First-principles data

## Al2Te4O11 [P21/c]
r2SCAN results
V_zz(Al): -0.64 ×10²¹ V/m²
EFG asymmetry parameter η at the Al site: 0.19
absolute value of eQV_zz/h at the aluminum nucleus: 2.25 MHz
maximum aluminum nuclear quadrupole resonance (NQR) frequency: 0.671 MHz

## C4H12O3Si [P21/c]
r²SCAN+rVV10 results
V_zz(Si): -0.84 ×10²¹ V/m²
EFG asymmetry parameter η at the Si site: 0.19

## orthorhombic AlSr2Ge3 [Fmmm]
r2SCAN results
V_zz(Al): -0.83 ×10²¹ V/m²
EFG asymmetry parameter η at the Al site: 0.60
absolute value of eQV_zz/h at the aluminum nucleus: 2.93 MHz
maximum aluminum nuclear quadrupole resonance (NQR) frequency: 0.828 MHz

## orthorhombic antimony selenobromide (SbSeBr) [Pnma]
r²SCAN+rVV10 results
V_zz(Sb): -18.5 ×10²¹ V/m²
EFG asymmetry parameter η at the Sb site: 0.17
absolute value of eQV_zz/h at the antimony nucleus: 243 MHz
maximum antimony nuclear quadrupole resonance (NQR) frequency: 72.3 MHz
V_zz(Se): 10.7 ×10²¹ V/m²
EFG asymmetry parameter η at the Se site: 0.69